r2SCAN+rVV10 predicts that Y-doped wurtzite AlN with Y on 8.33% of cation sites, filling adjacent (0001) planes one after another (fully relaxed Al₄₄Y₄N₄₈ supercell) has an average Bader charge of Al of 2.50 e, an average Bader charge of Y of 1.92 e and an average Bader charge of N of -2.45 e.

r2SCAN-D4//ωB97X-D3(BJ) predicts that the reactant complex of the gas-phase reaction Si(CH3)3(NHSi(CH3)3) + Si(O)(OSiH3)2 → Si(CH3)3(NHSi(OSiH3)2(OSi(CH3)3)) (singlet; second reactant: a molecular model of a silanone, which is an Si=O; surface modeled: silica) (remark: not checked against measurements) has an enthalpy change from the free reactants at 298 K of -147.8 kJ/mol.